Simulation summary

Formula, Symmetry, Case, Method, Result
Pd3InSn, C2/m, -, DFT (PBEsol), lowest optical-branch frequency at the BZ center (negative for an imaginary mode) 51.90 cm⁻¹
Ca-Y-Pt-Sn compound CaYPt4Sn2, #187, -, DFT (r2SCAN), cell parameter a 4.533 Å; unit-cell parameter c 9.134 Å; density ρ 11.72 g/cc; average nearest-neighbor distance ⟨dNN⟩ 2.796 Å; minimum interatomic distance 2.700 Å
Ti-Ru-Rh-In compound TiRuRhIn, #216, "(110) facet, 4.4 Å thick film", hybrid DFT (HSE06), density of electronic states g(E) within roughly 0.2 eV on either side of the Fermi level 0.369 states/eV per atom
La5NS4, #166, "(100) facet, 13.6 Å thick film", r2SCAN+D3(BJ), theoretical bandgap 0.00 eV
TaNb3Pt4Si4 (tantalum niobium platinum silicide), #6, -, DFT (r2SCAN), V/N 15.2 Å³ per atom
TiPdSi (titanium palladium silicide), #62, "substitutional indium on the palladium site, site fraction 1/16", DFT (r2SCAN), cell parameter a 6.347 Å; unit cell dimension b 3.782 Å; unit-cell parameter c 7.423 Å; ⟨d⟩ from the doped site to its 12 NNs 2.817 Å; ΔV_atom/V_atom 1.053 %
magnesium acetylide, #136, "substitutional niobium on the magnesium site, site fraction 1/16", DFT (r2SCAN), substitution energy 1.29 eV
tungsten, #229, "substitutional lead impurity, site fraction 1/54", SevenNet-0 (machine-learned potential), substitution energy 2.59 eV